r²SCAN+rVV10 run on Nb₂AuPd₃Te₁₂ (Pm) finished: mean surface energy of the equilibrium morphology = 0.44 J m⁻², percentage area of the main crystallographic form in the equilibrium habit = 35 %, flatness of the crystal's equilibrium form = 1.91, elongation of the Wulff shape = 1.13, sphericity of the equilibrium crystal shape = 0.83, formation energy of a 5 nm nanoparticle = -0.221 eV per atom
r²SCAN+rVV10 run on SbAsO₃ (Cc) finished: crystal density = 4.83 g/cm3, energy relative to competing phases = 21 meV atom⁻¹, cohesive energy (E_coh) = 4.25 eV per atom
r²SCAN run on KGeNbO₅ (P1̄) finished: V/N = 13.6 Å³/atom
r²SCAN run on Ra2PoO4 (I4/mmm) finished: ΔE_f = -2.11 eV per atom